{"formula": "Rb2Cu(H2P2O7)2·2H2O", "sg": "P-1", "xc": "r2SCAN shifted to the HSE06 gap", "static refractive index n(0)": 1.48, "ε_inf": 2.18, "index of refraction n for 589 nm light": 1.48, "static electronic birefringence": 0.041, "optical birefringence at 589 nm": 0.043, "Abbe coefficient": 96}
{"formula": "orthorhombic Ca(HF2)F", "sg": "#64", "xc": "r2SCAN shifted to the HSE06 gap", "static refractive index n(0)": 1.45, "ε_inf": 2.10, "index of refraction n for 589 nm light": 1.46, "static electronic birefringence": 0.072, "optical birefringence at 589 nm": 0.074, "Abbe coefficient": 110}
{"formula": "orthorhombic Cs4AtCl3", "sg": "#65", "xc": "r2SCAN+rVV10 shifted to the HSE06 gap", "static refractive index n(0)": 1.65, "ε_inf": 2.71, "index of refraction n for 589 nm light": 1.67, "static electronic birefringence": 0.004, "optical birefringence at 589 nm": 0.005, "Abbe coefficient": 33}
{"formula": "monoclinic KUTiO5", "sg": "#15", "xc": "r2SCAN+U shifted to the HSE06 gap", "static refractive index n(0)": 1.91, "ε_inf": 3.66, "index of refraction n for 589 nm light": 1.96, "static electronic birefringence": 0.063, "optical birefringence at 589 nm": 0.068, "Abbe coefficient": 30}
{"formula": "orthorhombic Pb2CuNpS5", "sg": "#36", "xc": "r2SCAN shifted to the HSE06 gap", "static refractive index n(0)": 3.44, "ε_inf": 11.8, "index of refraction n for 589 nm light": 2.99, "static electronic birefringence": 0.510, "optical birefringence at 589 nm": 0.264, "absorption threshold for vertical transitions at α = 1 μm⁻¹ [eV]": 0.86}
{"formula": "Rb2PaF7", "sg": "C2/c", "xc": "r2SCAN shifted to the HSE06 gap", "static refractive index n(0)": 1.55, "ε_inf": 2.41, "index of refraction n for 589 nm light": 1.56, "static electronic birefringence": 0.037, "optical birefringence at 589 nm": 0.039, "Abbe coefficient": 58}
{"formula": "triclinic InV6Se8", "sg": "#2", "xc": "r2SCAN shifted to the HSE06 gap", "static refractive index n(0)": 3.57, "ε_inf": 12.7, "index of refraction n for 589 nm light": 3.76, "static electronic birefringence": 0.313, "optical birefringence at 589 nm": 0.555, "absorption threshold for vertical transitions at α = 1 μm⁻¹ [eV]": 1.00}
{"formula": "monoclinic NH4HCO2", "sg": "#7", "xc": "r2SCAN+rVV10 shifted to the HSE06 gap", "static refractive index n(0)": 1.51, "ε_inf": 2.29, "index of refraction n for 589 nm light": 1.53, "static electronic birefringence": 0.163, "optical birefringence at 589 nm": 0.172, "Abbe coefficient": 63}
{"formula": "C12H12Cl2N2O4S", "sg": "P-1", "xc": "r2SCAN+rVV10 shifted to the HSE06 gap", "static refractive index n(0)": 1.79, "ε_inf": 3.22, "index of refraction n for 589 nm light": 1.84, "static electronic birefringence": 0.290, "optical birefringence at 589 nm": 0.334, "Abbe coefficient": 23}
{"formula": "C4H5O3F3", "sg": "C2", "xc": "r2SCAN+rVV10 shifted to the HSE06 gap", "static refractive index n(0)": 1.49, "ε_inf": 2.22, "index of refraction n for 589 nm light": 1.50, "static electronic birefringence": 0.126, "optical birefringence at 589 nm": 0.131, "Abbe coefficient": 80}
{"formula": "triclinic C10H11NO3S", "sg": "#2", "xc": "r2SCAN+rVV10 shifted to the HSE06 gap", "static refractive index n(0)": 1.75, "ε_inf": 3.06, "index of refraction n for 589 nm light": 1.79, "static electronic birefringence": 0.288, "optical birefringence at 589 nm": 0.330, "Abbe coefficient": 25}
{"formula": "monoclinic Eu2ZnNiO6", "sg": "#14", "xc": "r2SCAN+U shifted to the HSE06 gap", "static refractive index n(0)": 2.58, "ε_inf": 6.66, "index of refraction n for 589 nm light": 2.82, "static electronic birefringence": 0.055, "optical birefringence at 589 nm": 0.083, "absorption threshold for vertical transitions at α = 1 μm⁻¹ [eV]": 2.77}